Computed values

W₃Ge₂Si₄ (I4/mmm, No. 139) by PBE => lattice constant a 3.268 Å, lattice constant c 24.03 Å
TiSSe, Bi atom occupying a Se lattice site (Bi_Se) in a sheet, 1 in 12 by PBE => lattice constant a 3.457 Å, height between the outermost atoms 3.464 Å, mean distance from the doped site to its 3 nearest neighbours 3.099 Å, change in area per atom -1.055 %